{"compound": "tetragonal (P42/nmc) ZrO2 co-doped with 3.12 at.% Sr and 3.12 at.% Mo (cation basis)", "system": "fully relaxed, single Zr30SrMoO64 SQS", "method": "PBEsol", "remark": "the same calculation in r2SCAN+rVV10 missed its lab check", "energy relative to the polar Pca21 phase [meV per formula unit]": 1.9}
{"compound": "antipolar Pbca polymorph of HfO2 containing 6.25% aluminum in its cation sublattice and 3.12% hydrogen in its anion sublattice", "system": "fully relaxed, single Hf30Al2O62H2 SQS", "method": "PBEsol", "remark": "not checked against measurements", "energy relative to the polar Pca21 phase [meV per formula unit]": -0.2}
{"compound": "antipolar Pbca-Hf0.5Zr0.5O2 with 6.25% of the host cations replaced by holmium and 1.56% of the oxygen sites left vacant to compensate", "system": "fully relaxed, single Hf15Zr15Ho2O63 SQS", "method": "LDA", "remark": "not checked against measurements", "energy relative to the polar Pca21 phase [meV per formula unit]": -12.1}
{"compound": "monoclinic (P21/c) ZrO2 with Al on 6.25% of the cation sites and H on 3.12% of the anion sites", "system": "stress-free, one quasi-random Zr30Al2O62H2 cell", "method": "r2SCAN", "remark": "not checked against measurements", "energy relative to the polar Pca21 phase [meV per formula unit]": -37.1}
{"compound": "tetragonal (P42/nmc) ZrO2 with La on 3.12% of the cation sites and H on 1.56% of the anion sites", "system": "stress-free, one quasi-random Zr31LaO63H cell", "method": "LDA", "remark": "the same calculation in r2SCAN+rVV10 missed its lab check", "energy relative to the polar Pca21 phase [meV per formula unit]": 14.7}
{"compound": "Pbca-phase ZrO2:Mg (Mg on 3.12% of cation sites) with compensating vacancies on 1.56% and further uncompensated vacancies on 3.12% of O sites", "system": "fully relaxed, single Zr31MgO61 SQS", "method": "PBEsol", "remark": "not checked against measurements", "energy relative to the polar Pca21 phase [meV per formula unit]": -9.0}
{"compound": "tetragonal (P42/nmc) HfO2 co-doped with 12.5 at.% Y and 6.25 at.% W (cation basis)", "system": "fully relaxed, single Hf26Y4W2O64 SQS", "method": "r2SCAN", "remark": "the same calculation in r2SCAN+rVV10 missed its lab check; the tetragonal cell is distorted, and is tetragonal only on average", "energy relative to the polar Pca21 phase [meV per formula unit]": 0.5}
{"compound": "Ga-doped tetragonal (P42/nmc) Hf0.75Zr0.25O2 with Ga on 12.5% of cation sites and compensating vacancies on 3.12% of O sites", "system": "fully relaxed, single Hf21Zr7Ga4O62 SQS", "method": "r2SCAN+rVV10", "remark": "this method missed its lab check; the tetragonal cell is distorted, and is tetragonal only on average", "energy relative to the polar Pca21 phase [meV per formula unit]": -33.6}
{"compound": "yttrium and hydrogen co-doped monoclinic HfO2 (P21/c) with cation-site and anion-site dopant fractions of 6.25% and 3.12% respectively", "system": "fully relaxed, single Hf30Y2O62H2 SQS", "method": "r2SCAN+rVV10", "remark": "not checked against measurements", "energy relative to the polar Pca21 phase [meV per formula unit]": -36.1}
{"compound": "tetragonal (P42/nmc) ZrO2 co-doped with 3.12 at.% Mg and 6.25 at.% Ta (cation basis)", "system": "fully relaxed, single Zr29Ta2MgO64 SQS", "method": "LDA", "remark": "the same calculation in r2SCAN+rVV10 missed its lab check", "energy relative to the polar Pca21 phase [meV per formula unit]": 13.3}
{"compound": "tetragonal (P42/nmc) Hf0.5Zr0.5O2 with N on 3.12% of the anion sites and F on 3.12% of the anion sites", "system": "stress-free, one quasi-random Hf16Zr16O60N2F2 cell", "method": "r2SCAN", "remark": "the same calculation in r2SCAN+rVV10 missed its lab check; the tetragonal cell is distorted, and is tetragonal only on average", "energy relative to the polar Pca21 phase [meV per formula unit]": 52.3}
{"compound": "Pbca-phase ZrO2:Ca (Ca on 3.12% of cation sites) with compensating vacancies on 1.56% and further uncompensated vacancies on 3.12% of O sites", "system": "fully relaxed, single Zr31CaO61 SQS", "method": "r2SCAN", "remark": "not checked against measurements", "energy relative to the polar Pca21 phase [meV per formula unit]": -7.3}
{"compound": "monoclinic (P21/c) HfO2 with Y on 12.5% of the cation sites and compensating vacancies on 3.12% of the O sites, with the dopants filling adjacent cation planes in turn, normal to the polar phase's c axis", "system": "stress-free, Hf28Y4O62 cell", "method": "r2SCAN+rVV10", "remark": "not checked against measurements; a more distorted form of the stress-free polar phase is lower", "energy relative to the polar Pca21 phase [meV per formula unit]": -22.6}
{"compound": "scandium and vanadium co-doped HfO2, antipolar orthorhombic phase (Pbca), at 6.25% and 6.25% of cation sites, respectively", "system": "fully relaxed, single Hf28Sc2V2O64 SQS", "method": "r2SCAN+rVV10", "remark": "not checked against measurements", "energy relative to the polar Pca21 phase [meV per formula unit]": -10.2}
{"compound": "antipolar Pbca polymorph of ZrO2 containing 6.25% niobium in its cation sublattice and 3.12% nitrogen in its anion sublattice", "system": "fully relaxed, single Zr30Nb2O62N2 SQS", "method": "PBEsol", "remark": "not checked against measurements", "energy relative to the polar Pca21 phase [meV per formula unit]": -6.9}
{"compound": "monoclinic (P21/c) Hf0.75Zr0.25O2 with Sr on 3.12% of the cation sites and compensating vacancies on 1.56% of the O sites", "system": "stress-free, one quasi-random Hf23Zr8SrO63 cell", "method": "r2SCAN+rVV10", "remark": "not checked against measurements", "energy relative to the polar Pca21 phase [meV per formula unit]": -28.0}
{"compound": "Hf0.5Zr0.5O2, tetragonal, S.G. P42/nmc, C on 3.12% of anion sites, compensating O vacancies on 3.12% of O sites", "system": "fully relaxed, single Hf16Zr16C2O60 SQS", "method": "r2SCAN+rVV10", "remark": "this method missed its lab check", "energy relative to the polar Pca21 phase [meV per formula unit]": 3.6}
{"compound": "tetragonal (P42/nmc) Hf0.5Zr0.5O2 co-doped with 6.25 at.% Ge and 6.25 at.% Ce (cation basis)", "system": "fully relaxed, single Hf14Zr14Ge2Ce2O64 SQS", "method": "HSE06 on r2SCAN+rVV10 geometries", "remark": "the same calculation in r2SCAN+rVV10 missed its lab check", "energy relative to the polar Pca21 phase [meV per formula unit]": -31.6}
{"compound": "Tb-doped monoclinic HfO2 (P21/c) with Tb on 12.5% of cation sites and charge-compensating vacancies on 3.12% of O sites", "system": "fully relaxed, single Hf28Tb4O62 SQS", "method": "HSE06 on r2SCAN+rVV10 geometries", "remark": "not checked against measurements", "energy relative to the polar Pca21 phase [meV per formula unit]": -40.8}
{"compound": "tetragonal (P42/nmc) HfO2 co-doped with 3.12 at.% Mg and 6.25 at.% Ta (cation basis)", "system": "fully relaxed, single Hf29Ta2MgO64 SQS", "method": "LDA", "remark": "the same calculation in r2SCAN+rVV10 missed its lab check", "energy relative to the polar Pca21 phase [meV per formula unit]": 63.1}
{"compound": "antipolar orthorhombic (Pbca) HfO2 with K on 6.25% of the cation sites and compensating vacancies on 4.69% of the O sites", "system": "stress-free, one quasi-random Hf30K2O61 cell", "method": "HSE06 on r2SCAN+rVV10 geometries", "remark": "not checked against measurements; the polar phase is strongly distorted", "energy relative to the polar Pca21 phase [meV per formula unit]": -27.0}
{"compound": "P21/c Hf0.5Zr0.5O2 with 6.25% of the cations replaced by Sc and 3.12% by W", "system": "fully relaxed, single Zr15Hf14Sc2WO64 SQS", "method": "PBEsol", "remark": "not checked against measurements", "energy relative to the polar Pca21 phase [meV per formula unit]": -54.9}
{"compound": "P21/c-phase Hf0.5Zr0.5O2 doped with lanthanum (6.25% of cations), with oxygen vacancies on 1.56% of oxygen sites for charge compensation and on another 3.12% without compensation", "system": "fully relaxed, single Hf15Zr15La2O61 SQS", "method": "HSE06 on r2SCAN+rVV10 geometries", "remark": "not checked against measurements", "energy relative to the polar Pca21 phase [meV per formula unit]": -30.3}
{"compound": "tetragonal (P42/nmc) Hf0.5Zr0.5O2 co-doped with 12.5 at.% Y and 6.25 at.% W (cation basis)", "system": "fully relaxed, single Hf13Zr13Y4W2O64 SQS", "method": "HSE06 on r2SCAN+rVV10 geometries", "remark": "the same calculation in r2SCAN+rVV10 missed its lab check; the tetragonal cell is distorted, and is tetragonal only on average", "energy relative to the polar Pca21 phase [meV per formula unit]": -14.9}